Computed values

| Formula | Symmetry | System | Theory | Remark | Result |
|---|---|---|---|---|---|
| GaMgAgTe₃ | No. 8 | valence-band holes | r²SCAN + spin-orbit coupling | The undoped crystal's own electrons and holes change the coefficient by 10 μV/K or more up to 10¹⁸ per cm³ at 600 K and up to 10¹⁹ at 900 K, and the second set's often at heavier doping and lower temperature too. Those values, of which some even have their sign reversed, hang on the gap, and on giving electrons and holes the same relaxation time. r2SCAN usually makes a gap too narrow. HSE06 gives these bands a gap of 0.97 eV | Seebeck coefficient at 300 K (doping 1e+18 per cm³) 511 μV/K; Seebeck coefficient at 300 K (doping 1e+19 per cm³) 318 μV/K; Seebeck coefficient at 300 K (doping 1e+20 per cm³) 143 μV/K; Seebeck coefficient at 300 K (doping 1e+21 per cm³) 25 μV/K |
| diyttrium trisulfate | No. 167 | conduction electrons | r²SCAN + spin-orbit coupling | The electrons are so heavy that they may hop rather than move in bands, which the calculation assumes | Seebeck coefficient at 300 K (doping 1e+18 per cm³) -733 μV/K; Seebeck coefficient at 300 K (doping 1e+19 per cm³) -535 μV/K; Seebeck coefficient at 300 K (doping 1e+20 per cm³) -337 μV/K; Seebeck coefficient at 300 K (doping 1e+21 per cm³) -145 μV/K |
| AlSr₃Sb₃ | No. 64 | conduction electrons | HSE06 + spin-orbit coupling | - | Seebeck coefficient at 300 K (doping 1e+18 per cm³) -389 μV/K; Seebeck coefficient at 300 K (doping 1e+19 per cm³) -200 μV/K; Seebeck coefficient at 300 K (doping 1e+20 per cm³) -71 μV/K; Seebeck coefficient at 300 K (doping 1e+21 per cm³) -34 μV/K |
| SnCdAg₂Se₂S₂ | No. 42 | conduction electrons | HSE06 + spin-orbit coupling | - | Seebeck coefficient at 300 K (doping 1e+18 per cm³) -237 μV/K; Seebeck coefficient at 300 K (doping 1e+19 per cm³) -85 μV/K; Seebeck coefficient at 300 K (doping 1e+20 per cm³) -24 μV/K |
| Li₂NaAsO₄ | No. 31 | conduction electrons | HSE06 + spin-orbit coupling | - | Seebeck coefficient at 300 K (doping 1e+18 per cm³) -408 μV/K; Seebeck coefficient at 300 K (doping 1e+19 per cm³) -217 μV/K; Seebeck coefficient at 300 K (doping 1e+20 per cm³) -71 μV/K |
| wurtzite magnesium telluride | No. 186 | conduction electrons | r²SCAN + spin-orbit coupling | - | Seebeck coefficient at 300 K (doping 1e+18 per cm³) -286 μV/K; Seebeck coefficient at 300 K (doping 1e+19 per cm³) -115 μV/K; Seebeck coefficient at 300 K (doping 1e+20 per cm³) -81 μV/K; Seebeck coefficient at 300 K (doping 1e+21 per cm³) -52 μV/K |
| Bi₂ZnBa | No. 139 | valence-band holes | r²SCAN + spin-orbit coupling | The undoped crystal's own electrons and holes change the coefficient by 10 μV/K or more up to 10²⁰ per cm³ at 300 K, up to 10²¹ at 600 K and up to 10²¹ at 900 K, and the second set's often at heavier doping and lower temperature too. Those values, of which some even have their sign reversed, hang on the overlap, and on giving electrons and holes the same relaxation time. r2SCAN can close a real gap. HSE06 gives these bands no gap | Seebeck coefficient at 300 K (doping 1e+18 per cm³) 32 μV/K; Seebeck coefficient at 300 K (doping 1e+19 per cm³) 33 μV/K; Seebeck coefficient at 300 K (doping 1e+20 per cm³) 40 μV/K; Seebeck coefficient at 300 K (doping 1e+21 per cm³) 25 μV/K |
| CsIOF₄ | No. 62 | valence-band holes | r²SCAN + spin-orbit coupling | The holes are so heavy that they may hop rather than move in bands, which the calculation assumes | Seebeck coefficient at 300 K (doping 1e+18 per cm³) 782 μV/K; Seebeck coefficient at 300 K (doping 1e+19 per cm³) 584 μV/K; Seebeck coefficient at 300 K (doping 1e+20 per cm³) 386 μV/K; Seebeck coefficient at 300 K (doping 1e+21 per cm³) 188 μV/K |